Calculated properties

Compound & Space group & Theory & Bulk modulus [GPa] \\
\hline
Nb$_2$Ta$_3$V & #166 & GGA-PBEsol & 195 \\